Calculated properties

Crystal & Symmetry & Method & Magnetization M [μB per atom] \\
\hline
K$_3$TiAs$_2$ & Ibam & DFT-r2SCAN & 0.2 \\
K3Fe2O4Cl & C222 & DFT-PBE & 0.0 \\